First-principles data

Task: estimate the HSE06@PBE result for the (100) surface plane of orthorhombic CsAuO (Cmcm) (11.6 Å film).
Answer: computed band gap 2.24 eV

Q: What does PBE0@PBE give for an ultrathin sheet of monoclinic MoSTe (Cm) (2 layers)?
A: The computed band gap is 2.07 eV.

Q: What does PBE+D3(BJ) give for the (11-20) surface plane of rhombohedral ordered Sn0.5Ge0.25Si0.25 (R3m) (4.2 Å film, hydrogen-capped)?
A: The computed band gap is 1.85 eV.

Q: What does DFT-LDA give for the (010) surface plane of monoclinic ordered Hf0.5Ti0.5N (C2/m) (9.3 Å film)?
A: The computed band gap is 0.00 eV.

Task: estimate the HSE result for monoclinic Ba3Zn2As4 (C2/m).
Answer: computed band gap 0.00 eV

Task: estimate the r2SCAN+D4 result for monoclinic Li3Al2GaO6 (C2/m).
Answer: computed band gap 6.24 eV

Task: estimate the GGA-PBEsol result for the (100) surface of HfTiO4 (P21) (4.9 Å film).
Answer: computed band gap 2.72 eV
Experimentally, HfTiO4 (orthorhombic, Pbcn) has an optical gap of 3.42 eV (nanostructure, nanocrystalline sputtered film, allowed indirect transition, optical transmission).

Task: estimate the GGA-PBEsol result for tetragonal YCd4SbSO3 (P4mm).
Answer: computed band gap 0.00 eV

Q: What does rev-vdW-DF2 give for an ultrathin sheet of rhombohedral GeSb2Se4 (R3m) (1 layer) (remark: doubtful: the gap is so narrow that the bands may be crossed or inverted)?
A: The computed band gap is 0.09 eV.

Q: What does HSE give for orthorhombic ordered Sc0.75In0.125Ga0.125N (Immm)?
A: The computed band gap is 1.68 eV.

Task: estimate the PBEsol+D3(BJ) result for MgZnGe2O6 (R3).
Answer: computed band gap 2.66 eV

Task: estimate the AM05 result for the (110) surface plane of tetragonal WAs (I41md) (7.1 Å film).
Answer: computed band gap 0.00 eV